When orthorhombic TaWMo$_{4}$ in Cmmm, No. 65 is calculated with PET-OMat-S (machine-learned potential) (remark: without LO-TO splitting), the top zone-centre optical mode is 266 cm^-1.
When MgSc4PtCu2 in R-3m is calculated with PET-OMat-S (machine-learned potential) (remark: without LO-TO splitting), the top zone-centre optical mode is 287 cm^-1.
When trigonal Ag$_{5}$Cu in P$\bar{3}$m1, No. 164 is calculated with EAM (force field) (remark: without LO-TO splitting), the top zone-centre optical mode is 199 cm^-1.
When orthorhombic Pt$_{5}$NiGe$_{3}$ in Amm2, No. 38 is calculated with PET-OMat-S (machine-learned potential) (remark: without LO-TO splitting), the top zone-centre optical mode is 255 cm^-1.
We ran DFT (PBEsol) on orthorhombic Pb$_{5}$SSe$_{2}$Te$_{2}$ in Imm2, No. 44 (remark: without LO-TO splitting) and found that its top zone-centre optical mode is 180 cm^-1.
We ran rVV10 on Hf3S5Te in P31m (remark: without LO-TO splitting) and found that its top zone-centre optical mode is 305 cm^-1.
When Pd2Cu7 in P-31m is calculated with MACE-MPA-0 (machine-learned potential) (remark: without LO-TO splitting), the top zone-centre optical mode is 225 cm^-1.
When monoclinic NiAgZn$_{4}$ in C2/m, No. 12 is calculated with DFT (PBEsol) (remark: without LO-TO splitting), the top zone-centre optical mode is 236 cm^-1.
When trigonal Au$_{7}$Ag$_{2}$ in P$\bar{3}$1m, No. 162 is calculated with SevenNet-l3i5 (machine-learned potential) (remark: without LO-TO splitting), the top zone-centre optical mode is 127 cm^-1.
When monoclinic Mn$_{4}$FeNi$_{5}$ in C2/m, No. 12 is calculated with MEAM (force field) (remark: without LO-TO splitting), the top zone-centre optical mode is 316 cm^-1.
When monoclinic CdSnO$_{3}$ in P2$_{1}$/m, No. 11 is calculated with DFT (PBEsol) (remark: without LO-TO splitting), the top zone-centre optical mode is 652 cm^-1.
When monoclinic CdSbO$_{2}$Cl in P2$_{1}$/m, No. 11 is calculated with DFT (PBEsol) (remark: without LO-TO splitting), the top zone-centre optical mode is 592 cm^-1.
When tetragonal Nb$_{6}$WPd in I4/mmm, No. 139 is calculated with MACE-MPA-0 (machine-learned potential) (remark: without LO-TO splitting), the top zone-centre optical mode is 218 cm^-1.
When monoclinic CaMgAuIn in C2/m, No. 12 is calculated with DFT (PBEsol) (remark: without LO-TO splitting), the top zone-centre optical mode is 253 cm^-1.
When tetragonal Ti$_{2}$TaNi in P4/mmm, No. 123 is calculated with MACE-MPA-0 (machine-learned potential) (remark: doubtful: it relaxed to a cell whose proportions differ from the given one's by over 8%; without LO-TO splitting), the top zone-centre optical mode is 229 cm^-1.
When tetragonal ZrTi$_{2}$Mn in P4/mmm, No. 123 is calculated with PET-OMat-S (machine-learned potential) (remark: without LO-TO splitting), the top zone-centre optical mode is 294 cm^-1.
We ran EAM (force field) on rhombohedral Pt$_{3}$Au$_{2}$ in R$\bar{3}$m, No. 166 (remark: without LO-TO splitting) and found that its top zone-centre optical mode is 151 cm^-1.
When trigonal ZrSn$_{2}$S$_{6}$ in P$\bar{3}$1m, No. 162 is calculated with rVV10 (remark: without LO-TO splitting), the top zone-centre optical mode is 309 cm^-1.
We ran PET-OMat-S (machine-learned potential) on orthorhombic Pd$_{4}$Ni$_{2}$Ge$_{2}$Si in Amm2, No. 38 (remark: without LO-TO splitting) and found that its top zone-centre optical mode is 357 cm^-1.
When trigonal Na$_{2}$Ta$_{2}$SeS$_{3}$ in P3m1, No. 156 is calculated with PET-OMAD-S (machine-learned potential) (remark: without LO-TO splitting), the top zone-centre optical mode is 365 cm^-1.
We ran PET-MAD-S 1.6 (machine-learned potential) on orthorhombic AgInTiS$_{3}$ in Cmcm, No. 63 (remark: without LO-TO splitting) and found that its top zone-centre optical mode is 371 cm^-1.
When tetragonal Li$_{4}$IrO$_{4}$ in I4/m, No. 87 is calculated with DFT (PBEsol) (remark: not the ground state; without LO-TO splitting), the top zone-centre optical mode is 714 cm^-1.
When trigonal Ba$_{2}$MgF$_{6}$ in P$\bar{3}$m1, No. 164 is calculated with DFT (PBEsol) (remark: without LO-TO splitting), the top zone-centre optical mode is 446 cm^-1.
We ran SevenNet-l3i5 (machine-learned potential) on orthorhombic MgPdF$_{4}$ in Cmmm, No. 65 (remark: doubtful: it relaxed to a cell whose proportions differ from the given one's by over 8%; without LO-TO splitting) and found that its top zone-centre optical mode is 474 cm^-1.